* SrS₂(100) [I4/mcm]/SrO(100) [Fm3̄m]: r2SCAN+rVV10 work of separation 0.510 J/m², shortest distance across 2.50 Å, interface dipole 1.62 eV